Calculated properties

| compound | symmetry | theory | result |
|---|---|---|---|
| rhombohedral ordered Hg0.5Cd0.5Te0.5Se0.5(10-14) slab | R3m | r2SCAN+rVV10 | γ_surf 0.35 J/m² |
| cubic ordered GaAs0.25P0.75 | P-43m | Boltzmann equation in r2SCAN | off-diagonal share of the lattice thermal conductivity at 300 K from r2SCAN Boltzmann transport 0.39 %; κ_ph anisotropy ratio (max/min, 300 K, r2SCAN-BTE) 1.00; minimum over directions of the lattice thermal conductivity κ_l at 300 K from r2SCAN Boltzmann transport 50.25 W/(m·K); mean relative phonon linewidth at 300 K (r2SCAN) 0.5 %; r2SCAN direction-averaged lattice thermal conductivity κ_L at 300 K 50.25 W/(m·K) |